Computed values

aqueous conversion of [CoCl2(OH)(H2O)3] (octahedral, singlet) to [CoCl2(OH)(H2O)3] (octahedral, quintet)
functional: LC-ωPBE-D3(BJ)/SMD//B3LYP-D4 with no outer waters
remark: not checked against measurements; a closed shell was kept, though an open one is lower
change in standard Gibbs free energy at 25 °C: 4.0 kJ mol⁻¹

gas-phase reaction MoOF4 + C6H5OH → Mo(OC6H5)(OH)F4, second reactant: a molecular model of a phenolic hydroxyl; surface modeled: an oxidised carbon mask, or a resist
functional: PBE0-D3(BJ)//ωB97X-D3(BJ)
remark: not checked against measurements
ΔH of reaction at 298 K: 7.5 kJ mol⁻¹